crystal & system & theory & remark & net s spin on the atom (in its PAW sphere) [electrons] & net p spin on the atom (in its PAW sphere) [electrons] & net d spin on the atom (in its PAW sphere) [electrons] \\
\hline
InGaZnO₄ (amorphous, low density, 4.75 g/cm³) & In atom (neighbours O at 2.11, 2.13, 2.16 and 2.31 Å; nearest metal Zn at 2.77 Å; 2.84 Å from the defect) with the most spin in its sphere at an O vacancy (charge +1; the missing O was bonded to 2 In, 1 Ga and 1 Zn; nearest metals Ga at 1.9 Å, Zn at 2.4 Å, In at 2.7 Å, In at 2.8 Å and Zn at 3.4 Å) & HSE06 on r2SCAN geometries & a learned potential made the glass; this form is never the stable one in HSE06 & 0.107 & 0.069 & 0.015 \\